compound	space group	case	theory	volume [Å³/atom]
rhombohedral In<sub>4</sub>SrBa<sub>2</sub>O<sub>9</sub>	R32	-	DFT-r2SCAN	15.2
tetragonal CoMo	P4/mmm	(001)-plane biaxial strain: +2%	DFT-r2SCAN	13.0